DFT results

crystal & space group & theory & static dielectric constant \\
\hline
rock salt CaTe & Fm-3m & r²SCAN and r²SCAN+rVV10 & 11.2 \\